Task: estimate the r²SCAN+rVV10 result for zinc blende GaN with Be on 16.7% of the cation sites and Si on 16.7% of the cation sites (stress-free, one quasi-random Ga32Be8Si8N48 cell) (remark: not checked against measurements).
Answer: lattice constant a 4.350 Å

Task: estimate the r²SCAN+rVV10 result for Hf-site co-substituted SrHfO₃ perovskite (1 In + 1 Nb, 8-f.u. cell) (lowest-energy configuration found, zero stress, space group P1̄, pseudocubic axes with a ≤ b ≤ c) (remark: not checked against measurements).
Answer: a 4.064 Å, cell length b 4.071 Å, unit cell parameter c 4.079 Å, V/Z 67.49 Å^3, mean angle subtended at a shared anion by adjacent octahedral cations 157.5 ° and greatest deviation of any interaxial angle from 90° 0.3 °

Q: What does r²SCAN give for GaN:Gd (33.3 cat%), layered hexagonal structure with the layers fixed flat (on a wurtzite-phase (0001) template at +1% epitaxial strain, single quasirandom Ga₃₂Gd₁₆N₄₈ supercell) (remark: not checked against measurements)?
A: The lattice constant a is 3.447 Å and the c lattice parameter is 5.261 Å.

Q: What does r²SCAN give for HfO₂:(Sr,Nb) in the polar Pca2₁ phase, on 3.12% and 6.25% of cation sites respectively (cell and ions relaxed to zero stress, single Hf₂₉Nb₂SrO₆₄ SQS cell) (remark: not checked against measurements)?
A: The lattice constant a is 5.259 Å, the b-axis length is 5.039 Å and the c lattice parameter is 5.072 Å.